Calculated properties

Crystal	Case	Functional	Remark	Result
(V_N + F) near the interface of polar-oriented GaN with overlying Si₃N₄	1.4 Å into the amorphous Si3N4 from interface 2, the N face, (000-1), of GaN against Si3N4	DFT (r2SCAN)	one site in one model; not checked against measurements	final-minus-initial energy of the passivation reaction, exchanging atoms with molecular F₂, at EF = Ev + Eg/2 of GaN -3.85 eV; HF-based passivation reaction energy with 1/2 H₂ by-product (negative if exothermic), Fermi energy at mid-gap of GaN -1.03 eV
Ga dangling bond with three As back-bonds plus an added F atom near the interface between HfO₂ and GaAs(110)	0.9 Å into the GaAs from interface 2, the lower (110) face of GaAs against HfO2	hybrid DFT (HSE06)	one site in one model; the site was built around H, so may be tight; a lower structure may be missing; the passivant also bonds to other atoms; not checked against measurements	final-minus-initial energy of the passivation reaction, exchanging atoms with molecular F₂, at EF = Ev + Eg/2 of GaAs -4.08 eV; HF-based passivation reaction energy with 1/2 H₂ by-product (negative if exothermic), Fermi energy at mid-gap of GaAs -1.18 eV
near-interfacial V_O defect with one F atom added, a-ZrO₂ on a-Al₂O₃	5.2 Å into the amorphous Al2O3 from interface 1	hybrid DFT (HSE06)	one site in one model; a nearby site is lower; a lower state of another sort isn't counted; a lower structure may be missing; not checked against measurements	energy change on passivation, atoms exchanged with F₂ molecules, Fermi level at midgap of amorphous ZrO₂ (negative if exothermic) -6.17 eV; ΔE of the reaction defect + HF → passivated defect + 1/2 H₂ at EF = midgap of amorphous ZrO₂ (ΔE < 0 exothermic) -3.27 eV
V_O + F near the interface of amorphous Al₂O₃ on single-layer MoS₂	1.5 Å into the amorphous Al2O3 from interface 1	r2SCAN+rVV10	one site in one model; includes a wider rearrangement of the stack; a lower structure may be missing; not checked against measurements	ΔE_rxn for passivation against F₂ molecules at a mid-gap EF of monolayer MoS₂ (negative exothermic) -4.51 eV; passivation reaction energy (negative if exothermic) from HF, releasing 1/2 H2 (Fermi level at mid-gap of monolayer MoS2) -1.69 eV
As dangling bond (backed by two Ga) with added F near the interface of Al2O3 on As-terminated GaAs(001)	0.7 Å into the GaAs from interface 1, the upper As-terminated (001) face of GaAs against Al2O3	HISS	one site in one model; the site was built around H, so may be tight; a lower structure may be missing; the passivant doesn't stay bonded at the defect; the defect moves or rebonds away from this site; not checked against measurements	final-minus-initial energy of the passivation reaction, exchanging atoms with molecular F₂, at EF = Ev + Eg/2 of GaAs -4.95 eV; HF-based passivation reaction energy with 1/2 H₂ by-product (negative if exothermic), Fermi energy at mid-gap of GaAs -1.91 eV